First-principles data

| crystal | system | functional | remark | transition level above valence band of In0.5Ga0.5As (+1/0) [eV] | transition level above valence band of In0.5Ga0.5As (+1/-1) [eV] |
|---|---|---|---|---|---|
| As vacancy with added NH near the interface of Al2O3 on cation-terminated In0.5Ga0.5As(001) | d = 2.0 Å into In0.5Ga0.5As, measured from interface 1 (Al2O3 on the upper, cation-terminated (001) face of In0.5Ga0.5As) | TASK | one site in one model; one charge is only metastable; the same calculation in HSE06 missed its lab check | 1.20 | 0.89 |